Calculated properties

r²SCAN run on substitutional Ta on Ti sites at the (011) twin boundary in C54 TiSi2, areal solute density 3.53 atoms/nm², lattice parameters ordered a < b < c (remark: the solute's site lies off the boundary plane) finished: min. Ta-Si interatomic distance, d_min = 2.52 Å, Ta solute Bader net charge = 0.86 e, normal expansion relative to the clean grain boundary = 0.03 Å